Within SevenNet-l3i5 (machine-learned potential), hexagonal La2 P2 Pt1 Rh1 in P6̄m2, #187 is found to have a G_VRH of 29.90 GPa, a Hill Young's modulus EH of 82.43 GPa, a c11 of 183.5 GPa, a c12 of 137.6 GPa, a c13 of 74.37 GPa and a c33 of 128.1 GPa.
Within SevenNet-0 (machine-learned potential), cubic Al1 Cr12 Ga1 Ge2 in Fm3̄, #202 is found to have a G_VRH of 49.45 GPa, a Hill Young's modulus EH of 138.0 GPa, a max. Γ phonon freq. (computed cell) of 372.5 1/cm, an energy relative to the composition-weighted average of Cr₆GaGe and Cr₆AlGe in their Pm3̄ forms of -2.149 meV per atom, a ν_VRH of 0.396 and a longitudinal wave velocity of the polycrystalline aggregate of 6.212 km s⁻¹.
Within SevenNet-0 (machine-learned potential), monoclinic Ag2 Pt2 Ta1 in Cm, #8 is found to have a G_VRH of 45.15 GPa, a Hill Young's modulus EH of 125.5 GPa, a max. Γ phonon freq. (computed cell) of 184.0 1/cm, an energy relative to the composition-weighted average of TaAg₄ and TaPt₄ in their I4/m forms of -93.88 meV per atom, a ν_VRH of 0.390 and a longitudinal wave velocity of the polycrystalline aggregate of 3.981 km s⁻¹.
ScSbS3 in P21/m was studied in PET-MAD-S 1.6+D3(BJ) (machine-learned potential), where its G_VRH equals 19.31 GPa, its Hill Young's modulus EH equals 49.20 GPa and its ν_VRH equals 0.274.
Within MACE-MPA-0 (machine-learned potential), orthorhombic Ga1 Pd2 Sr2 in Immm, #71 is found to have a G_VRH of 23.88 GPa, a Hill Young's modulus EH of 61.27 GPa, a ν_VRH of 0.283, a longitudinal wave velocity of the polycrystalline aggregate of 3.580 km s⁻¹, a transverse acoustic velocity vT in polycrystalline form of 1.970 km s⁻¹ and a Debye temperature from elastic constants of 224.4 K.
orthorhombic Ge1 Mn2 Nb1 in Ama2, #40 was studied in PET-OMat-S (machine-learned potential), where its G_VRH equals 55.98 GPa, its Hill Young's modulus EH equals 145.1 GPa, its max. Γ phonon freq. (computed cell) equals 299.8 1/cm, its energy relative to the composition-weighted average of Mn₃Ge and Nb₃Ge in their Pm3̄n forms equals 24.35 meV per atom, its ν_VRH equals 0.296 and its longitudinal wave velocity of the polycrystalline aggregate equals 4.819 km s⁻¹.
monoclinic Al3 Ga1 S2 Se2 in Cm, #8 was studied in PET-MAD-S 1.6+D3(BJ) (machine-learned potential), where its G_VRH equals 15.18 GPa, its Hill Young's modulus EH equals 37.69 GPa, its max. Γ phonon freq. (computed cell) equals 480.1 1/cm and its ν_VRH equals 0.242.
NaMg2AlSeS3 in Cm was studied in MACE-MPA-0 (machine-learned potential), where its G_VRH equals 14.17 GPa, its Hill Young's modulus EH equals 38.38 GPa, its max. Γ phonon freq. (computed cell) equals 413.4 1/cm, its energy relative to the composition-weighted average of NaMg₂AlS₄ and NaMg₂AlSe₄ in their I4̄2m forms equals 7.442 meV per atom, its ν_VRH equals 0.354 and its longitudinal wave velocity of the polycrystalline aggregate equals 5.154 km s⁻¹.
Within SevenNet-0 (machine-learned potential), orthorhombic Ag2 Cu2 Li1 Zn4 in Immm, #71 is found to have a G_VRH of 13.51 GPa, a Hill Young's modulus EH of 38.37 GPa, a max. Γ phonon freq. (computed cell) of 334.8 1/cm, an energy relative to the composition-weighted average of LiAg₄Zn₄ and LiCu₄Zn₄ in their I4/mmm forms of 21.69 meV per atom, a ν_VRH of 0.420 and a longitudinal wave velocity of the polycrystalline aggregate of 3.571 km s⁻¹.
Within MACE-MPA-0+D3(BJ) (machine-learned potential), MgCd3HgSeTe4 in Cm is found to have a G_VRH of 11.51 GPa, a Hill Young's modulus EH of 31.45 GPa, a max. Γ phonon freq. (computed cell) of 249.8 1/cm, an energy relative to the composition-weighted average of Cd₄HgSeTe₄ and Mg₄HgSeTe₄ in their Imm2 forms of 9.703 meV per atom, a ν_VRH of 0.365 and a longitudinal wave velocity of the polycrystalline aggregate of 3.087 km s⁻¹.
Within DFT-PBEsol, monoclinic Al2 As2 Ga2 P1 Sb1 in Pm, #6 is found to have a G_VRH of 39.26 GPa, a Hill Young's modulus EH of 98.88 GPa, a max. Γ phonon freq. (computed cell) of 407.1 1/cm, an energy relative to the composition-weighted average of Ga₂Al₂PAs₃ and Ga₂Al₂PSb₃ in their Pmm2 forms of 16.52 meV per atom, a ν_VRH of 0.259 and a hardness (Vickers, empirical estimate) of 5.928 GPa.
Within PET-OMat-S (machine-learned potential), monoclinic Nb1 Ni1 P1 Zr1 in P2₁/m, #11 is found to have a G_VRH of 90.34 GPa, a Hill Young's modulus EH of 229.8 GPa, a ν_VRH of 0.272, a longitudinal wave velocity of the polycrystalline aggregate of 6.300 km s⁻¹, a transverse acoustic velocity vT in polycrystalline form of 3.525 km s⁻¹ and a Debye temperature from elastic constants of 467.2 K.
hexagonal In1 Pt1 Th1 in P6̄2m, #189 was studied in PET-OMat-S (machine-learned potential), where its G_VRH equals 48.94 GPa, its Hill Young's modulus EH equals 128.2 GPa, its c11 equals 166.7 GPa, its c12 equals 60.37 GPa, its c13 equals 98.23 GPa and its c33 equals 171.3 GPa.
orthorhombic Al1 Co4 Cu1 Ni6 in Imm2, #44 was studied in EAM (force field), where its G_VRH equals 62.92 GPa, its Hill Young's modulus EH equals 166.3 GPa, its max. Γ phonon freq. (computed cell) equals 333.4 1/cm, its energy relative to the composition-weighted average of Ni₆Cu₅Al and Ni₆Co₅Al in their Immm forms equals 3.165 meV per atom, its ν_VRH equals 0.321 and its longitudinal wave velocity of the polycrystalline aggregate equals 5.389 km s⁻¹.
orthorhombic Br1 Cl3 Fr3 K1 in Amm2, #38 was studied in DFT-r2SCAN, where its G_VRH equals 6.13 GPa, its Hill Young's modulus EH equals 16.05 GPa, its energy relative to the composition-weighted average of Fr₃KBr₄ and Fr₃KCl₄ in their Cmmm forms equals -0.150 meV per atom, its ν_VRH equals 0.309, its longitudinal wave velocity of the polycrystalline aggregate equals 2.277 km s⁻¹ and its transverse acoustic velocity vT in polycrystalline form equals 1.197 km s⁻¹.
cubic N4 Ti1 V3 in Pm3̄m, #221 was studied in SevenNet-l3i5 (machine-learned potential), where its G_VRH equals 55.90 GPa, its Hill Young's modulus EH equals 157.0 GPa, its max. Γ phonon freq. (computed cell) equals 452.2 1/cm, its ν_VRH equals 0.404, its longitudinal wave velocity of the polycrystalline aggregate equals 7.670 km s⁻¹ and its transverse acoustic velocity vT in polycrystalline form equals 3.075 km s⁻¹.